Formula & Symmetry & Functional & Remark & E$_{mix}$ (ref. Al$_{2}$Cu and Al$_{2}$Ir, both I4/mcm) [meV per atom] \\
\hline
Al$_{8}$CuIr$_{3}$ & P422 & LDA & doubtful: the cell and its end members may not have kept one structure & 32.30 \\